Within r²SCAN, a Ga atom (bonded to 4 O; 3.45 Å from the defect) at an O vacancy holding two H (charge +2; as one H on metal and a hydroxyl; the missing O was bonded to 3 Ga; nearest metals Ga at 1.7 Å, Ga at 2.1 Å, Ga at 2.9 Å, Ga at 3.3 Å and Ga at 3.4 Å) in non-crystalline Ga2O3 (remark: such values missed their lab check; a learned potential made the glass; the sign means little, as η is near 1) is found to have a ⁷¹Ga quadrupolar coupling constant C_Q of -19.5 MHz and an electric-field-gradient (EFG) asymmetry η of 0.94.

A Ga atom (bonded to 4 O at 1.82 to 1.86 Å) (the highest in coupling of 3 such) in amorphous Ga-Zn oxide (Ga:Zn = 5:1) (defect-free, quenched sample 3) was studied in LAK on r2SCAN geometries (remark: such values missed their lab check; a learned potential made the glass), where its ⁷¹Ga quadrupolar coupling constant C_Q equals 15.3 MHz.

A Ga atom (bonded to 4 O; 3.77 Å from the defect) at an O vacancy holding one H (charge -1; as H on metal; the missing O was bonded to 3 Ga; nearest metals Ga at 1.8 Å, Ga at 1.8 Å, Ga at 2.0 Å, Ga at 3.3 Å and Ga at 3.6 Å) in In-Ga-O in the amorphous phase (In:Ga at. ratio 1:5) was studied in LAK on r2SCAN geometries (remark: such values missed their lab check; a learned potential made the glass; metals trap two of the electrons, and in HSE06 such forms are almost never as stable as charge +1), where its ⁷¹Ga quadrupolar coupling constant C_Q equals 21.8 MHz.

Within r2SCAN with semicore states, a Ga atom (bonded to 4 O at 1.81 to 1.96 Å) in amorphous InGaZnO4 (cooled at 3 K/ps) (defect-free, quenched sample 6) (remark: such values missed their lab check; a learned potential made the glass) is found to have a ⁷¹Ga quadrupolar coupling constant C_Q of -28.9 MHz.

A Ga atom (bonded to 5 O at 1.89 to 2.00 Å) in Ga-Zn-O in the amorphous phase (Ga:Zn at. ratio 2:1) (pristine structure from quench run 8) was studied in LAK on r2SCAN geometries (remark: such values missed their lab check; a learned potential made the glass), where its ⁷¹Ga quadrupolar coupling constant C_Q equals 16.4 MHz.

Within r2SCAN with semicore states, a Ga atom (bonded to 4 O at 1.81 to 1.94 Å) in amorphous In-Ga-Zn-O (In:Ga:Zn = 1:3:6) (pristine structure from quench run 6) (remark: such values missed their lab check; a learned potential made the glass) is found to have a ⁷¹Ga quadrupolar coupling constant C_Q of 20.2 MHz.

A Ga atom (bonded to 4 O; 3.18 Å from the defect) at an O vacancy (charge +2; the missing O was bonded to 1 Ga and 3 Zn; nearest metals Zn at 2.2 Å, Ga at 2.2 Å, Zn at 2.2 Å, Zn at 2.6 Å and Ga at 3.2 Å) in amorphous In-Ga-Zn-O (In:Ga:Zn = 2:1:3) was studied in r²SCAN (remark: such values missed their lab check; a learned potential made the glass; includes a lasting rearrangement of the glass), where its ⁷¹Ga quadrupolar coupling constant C_Q equals 21.1 MHz and its electric-field-gradient (EFG) asymmetry η equals 0.58.

Within LAK on r2SCAN geometries, a Ga atom (bonded to 4 O; 2.08 Å from the defect) at an O vacancy (charge +2; the missing O was bonded to 3 Ga; nearest metals Ga at 1.9 Å, Ga at 2.1 Å, Ga at 2.4 Å, Ga at 3.3 Å and Ga at 3.3 Å) in amorphous In-Ga-Zn-O (In:Ga:Zn = 1:3:2) (remark: such values missed their lab check; a learned potential made the glass; includes a lasting rearrangement of the glass) is found to have a ⁷¹Ga quadrupolar coupling constant C_Q of 29.4 MHz.